Calculated properties

an adatom of H on free-standing monolayer 2H-WTe2 | HSE06 (remark: the same atoms are lower as another defect; such sites, shapes and spins missed their lab check) | H atom height h relative to the outer atomic plane of the sheet at charge 0: 0.02 Å | atomic charge of H by Bader partitioning, total charge 0: -0.23 e | μ_spin, net, at charge -1: 0.0 Bohr magnetons | H–Te bond length to the nearest neighbor (q = -1): 2.26 Å | H atom height h relative to the outer atomic plane of the sheet at charge -1: 1.13 Å | atomic charge of H by Bader partitioning, total charge -1: -0.37 e
amorphous Al2O3 film on amorphous InGaZnO4, O atom (bonded to 3 Al at 1.77 to 2.00 Å; 2.2 Å from the defect's centre; 5.4 Å into the amorphous Al2O3 from the interface) at an O vacancy (charge +2; 5.1 Å into the amorphous Al2O3 from the interface) in a stack | r2SCAN ΔSCF on HSE06 geometries (remark: atoms' shifts narrowly missed their lab check; one small model of the interface; includes a wider rearrangement of the stack) | O 1s binding energy shift with respect to the same atom without the defect: 1.04 eV
an extra Cu atom in amorphous Y2O3, charge +2, Fermi level at mid-gap, mean over cells' lowest sites | HSE06 on r2SCAN geometries (remark: not checked against measurements; a learned potential made the glass; the glass settled further in some cells) | solution energy relative to an isolated Cu atom: -2.67 eV
Br-Si(100) surface (2×1, 1 Br on each dimer atom), etch step (*Si)2(*SiBr)SiBr + H2O(g) → (*Si)2SiBr(OH) + *SiHBr (H2O breaking the Si-Si dimer bond), simulation cell of 1.18 nm² | rev-vdW-DF2//r2SCAN+rVV10 (remark: not checked against measurements) | initial-state adsorption energy E_ad (negative for binding): -0.15 eV | E_rxn (product minus isolated reactants): 0.20 eV
amorphous InGaZnO4, O atom (bonded to 2 In and 1 Ga at 1.85 to 2.13 Å), defect-free, quenched sample 5 | r²SCAN (remark: such values missed their lab check; a learned potential made the glass) | electric quadrupole coupling constant C_Q of the O-17 nucleus: 5.09 MHz | η_Q: 0.45
vacancy-compensated Mg-doped Pca2₁ Hf0.5Zr0.5O2, Mg on 3.12% of cation sites and vacancies on 1.56% of O sites, coherently strained (001) film, -3% biaxial, disorder represented by one Zr16Hf15MgO63 quasirandom cell, single ferroelectric domain, 1-axis long, 3-axis parallel to the fluorite-referenced polarization | r2SCAN+rVV10 (remark: not checked against measurements; functionals disagree widely) | e33: -0.23 C/m2
the gas-phase protolysis TiF4 + CH3CH(CH3)OH → Ti(CH3CH(CH3)O)F3 + HF | ωB97X-D3(BJ) | Ti–F bond distance (reacting bond, first reactant): 1.74 Å | Mayer's bond order for the reacting titanium-fluorine bond in the first-listed reactant: 0.98 | first reactant's Hirshfeld charge on titanium: 0.84 e | H–O bond length (reacting bond, second reactant): 0.96 Å | second-reactant Mayer bond order for the H–O bond that undergoes reaction: 0.98
wurtzite ZnO, substitutional Cu on the Zn site (Cu_{Zn}), charge 0, spin 1/2, about Cs symmetry, nucleus: Zn with 4 O at 1.97 to 1.98 Å, 3.22 Å from the atom with the most spin, mean of 2 alike | r2SCAN on HSE06 geometries (remark: its structure isn't quite that of the measured centre; the isotropic part lacks core polarization) | isotropic hyperfine coupling constant of ⁶⁷Zn: -0.11 MHz | ⁶⁷Zn anisotropic hyperfine constant b (A∥ = a + 2b): 0.65 MHz
clean (100) surface of TiN, surface Ti atom (bonded to 5 N and H; 0.1 Å below the adsorbate-free surface's top heavy atom) beside intact adsorbed SiHMe3, coverage 0.86 × 10¹⁴ cm⁻² | r2SCAN on r2SCAN+rVV10 geometries | initial-state Bader charge of Ti (no core hole): 1.81 e | Bader charge of Ti with the core hole (hole charge included): 1.43 e
the gas-phase dissociation FCO⁻ (much stretched) → CF + O⁻ | ωB97M-V//ωB97X-D3(BJ) (remark: not checked against measurements) | ΔE of dissociation at 0 K: 7.77 eV
the gas-phase reaction SiH3Cl → SiH2 + HCl | transition-state theory on ωB97M(2)//ωB97M-V (remark: not checked against measurements; the saddle lies below the separated products) | log10(k∞/s⁻¹) at 200 °C: -20.4 | log10(k∞/s⁻¹) at 300 °C: -14.3 | log10(k∞/s⁻¹) at 400 °C: -10.0
isolated neutral Mg–Si atom pair, different orbitals for different spins, lowest state found | scalar-relativistic Hartree-Fock (remark: unlike r2SCAN's) | N_α − N_β at R = 0.125 Å: 0.00 | N_α − N_β at R = 0.15 Å: 0.00 | N_α − N_β at R = 0.7 Å: 2